Simulation summary

compound	space group	case	functional	remark	result
Ti₄Ru₂NiAl₉	P4mm, tetragonal	point defect Vac_{Ru}× (site 1 of 2), cell size N_atoms = 32	DFT (r2SCAN)	-	electronic density of states near the Fermi level (within about 0.4 eV) 0.642 states/eV per atom
HfZrCS	R3m	-	HISS	-	calculated band-gap energy 0.00 eV
SrY₄Se₅	C2/m, monoclinic	(100) face, 11.8 Å thin film	DFT-PBEsol	-	surface energy per unit area 1.00 J m-2
WMo4N5	P-6m2	-	DFT (r2SCAN)	-	lattice constant a 2.858 Å; c 14.29 Å
Ta3Mo	P4/nmm	(101) surface, 9.4 Å film	hybrid DFT (HSE06)	-	calculated band-gap energy 0.00 eV
La₄Pt₃Ag	Pmm2, orthorhombic	-	DFT-PBEsol	-	electronic density of states near the Fermi level (within about 0.4 eV) 0.782 states/eV per atom
BaTa2O6	C2/m	(010) surface, 7.8 Å film	HISS+SOC	doubtful: it includes the strain energy of another functional's geometry	surface energy per unit area 0.81 J m-2
D022 TaPd3	I4/mmm	Mo substituting for Pd (site 1 of 2), 1 in 27	DFT-PBEsol	-	electronic density of states near the Fermi level (within about 0.4 eV) 0.477 states/eV per atom
Ca₂Ga₂Al₅	P4/mmm, tetragonal	point defect Sn_{Ga}, sublattice concentration 1/8	DFT-PBEsol	-	electronic density of states near the Fermi level (within about 0.4 eV) 0.335 states/eV per atom
Hf₃RhCo₂	P4/mmm, tetragonal	-	PBEsol+DMFT	-	max. long-lived d moment (PM state) 0.540 Bohr magnetons; largest instantaneous d-shell magnetic moment 1.495 Bohr magnetons
Ca2Rh	Fm-3m	-	hybrid DFT (HSE06)	-	electronic density of states near the Fermi level (within about 0.4 eV) 0.508 states/eV per atom
VSn₂S₄Se₂	C2/m, monoclinic	nanosheet, 2-layer slab	HSE06+D3(BJ)	doubtful: the cells may differ in a second way, such as a distortion that only some of them made, so their differences needn't come from the stated change	calculated band-gap energy 0.33 eV